{"compound": "(101) Al5CoPd4 surface", "space_group": "P4/mmm, No. 123", "system": "11.6 Å film", "method": "DFT-r2SCAN", "remark": "doubtful", "surface formation energy [J m⁻²]": 2.0}
{"compound": "(100) Al4Cu3Ir4Mo surface", "space_group": "C2, No. 5", "system": "12.2 Å film", "method": "vdW-DF3-opt1", "remark": "doubtful: it includes the strain energy of another functional's geometry", "surface formation energy [J m⁻²]": 2.3}
{"compound": "Mn3Ge2", "space_group": "R-3m", "system": "(10-11) surface, 16.8 Å film", "method": "DFT-PBEsol", "remark": "doubtful", "surface formation energy [J m⁻²]": 1.6}
{"compound": "(001) CuLi2Sn2 surface", "space_group": "I41/amd, No. 141", "system": "9.6 Å film", "method": "SG4", "remark": "doubtful: it includes the strain energy of another functional's geometry", "surface formation energy [J m⁻²]": 1.0}
{"compound": "(10-10) PRhTi surface", "space_group": "P-62m, No. 189", "system": "21.5 Å film", "method": "DFT-r2SCAN", "remark": "doubtful: it includes the strain energy of another functional's geometry", "surface formation energy [J m⁻²]": 2.4}
{"compound": "(010) CdHg2S3 surface", "space_group": "Cc, No. 9", "system": "6.2 Å film", "method": "PBEsol+D3(BJ)", "remark": "doubtful: it includes the strain energy of another functional's geometry", "surface formation energy [J m⁻²]": 0.6}
{"compound": "(110) CuGaIrV surface", "space_group": "F-43m, No. 216", "system": "6.3 Å film", "method": "PET-OMat-S (machine-learned potential)", "surface formation energy [J m⁻²]": 1.6}
{"compound": "(11-20) Hf2N4TiZr surface", "space_group": "R-3m, No. 166", "system": "6.3 Å film", "method": "optPBE-vdW", "remark": "doubtful: it includes the strain energy of another functional's geometry", "surface formation energy [J m⁻²]": 2.9}
{"compound": "Ga2AlN2As", "space_group": "Imm2", "system": "(100) surface, 3.4 Å film", "method": "DFT-r2SCAN", "surface formation energy [J m⁻²]": 0.7}
{"compound": "(001) GaGe2Ir surface", "space_group": "Cmcm, No. 63", "system": "11.7 Å film", "method": "SevenNet-0 (machine-learned potential)", "surface formation energy [J m⁻²]": 0.6}
{"compound": "(10-11) Al3Co2 surface", "space_group": "R-3m, No. 166", "system": "7.1 Å film", "method": "r²SCAN+rVV10", "remark": "doubtful: it includes the strain energy of another functional's geometry", "surface formation energy [J m⁻²]": 1.7}
{"compound": "Sr2NbN3", "space_group": "C2/c", "system": "(001) surface, 6.2 Å film", "method": "PET-MAD-S 1.6 (machine-learned potential)", "surface formation energy [J m⁻²]": 1.0}
{"compound": "(100) BaLi2SiTe4 surface", "space_group": "I-42m, No. 121", "system": "11.2 Å film", "method": "PET-MAD-S 1.6 (machine-learned potential)", "surface formation energy [J m⁻²]": 0.3}
{"compound": "(110) Pt3Zn2 surface", "space_group": "P4/mmm, No. 123", "system": "4.0 Å film", "method": "DFT-HSE06", "remark": "doubtful: it includes the strain energy of another functional's geometry", "surface formation energy [J m⁻²]": 1.8}
{"compound": "(010) IrNi5 surface", "space_group": "Amm2, No. 38", "system": "6.4 Å film", "method": "DFT-r2SCAN", "surface formation energy [J m⁻²]": 2.4}
{"compound": "(100) Cd4HgSe5 surface", "space_group": "I-4m2, No. 119", "system": "6.5 Å film", "method": "PET-OMat-S (machine-learned potential)", "surface formation energy [J m⁻²]": 0.3}